DFT results

Formula & Symmetry & Functional & E$_{form}$ [eV/atom] \\
\hline
monoclinic Sc$_{6}$GaTe$_{5}$ & #12 & r2SCAN+rVV10 & -1.25 \\
B2 Cu1 Ni2 & P4/mbm & r2SCAN & -0.13 \\
orthorhombic BaEu$_{2}$NiO$_{5}$ & #71 & r2SCAN+U & -2.72 \\
orthorhombic Zr$_{3}$Rh$_{2}$Si$_{3}$ & #63 & r2SCAN & -1.10 \\
monoclinic In$_{5}$Cl$_{4}$F$_{3}$ & #12 & r2SCAN+rVV10 & -1.57 \\
tetragonal SrVRh$_{2}$ & #123 & r2SCAN & -0.20 \\
orthorhombic LaPt$_{5}$Al$_{2}$ & #71 & r2SCAN & -1.02 \\
rhombohedral Zn$_{2}$MnNpO$_{6}$ & #148 & r2SCAN+U & -2.33 \\
orthorhombic Sr$_{2}$InAlSe$_{5}$ & #36 & r2SCAN+rVV10 & -1.55 \\
A15 Mo$_{3}$Pt & - & r2SCAN & -0.10 \\
orthorhombic CmCoH$_{4}$ & #63 & r2SCAN & -0.47 \\
monoclinic CaLaPdGe$_{2}$ & #12 & r2SCAN & -0.93 \\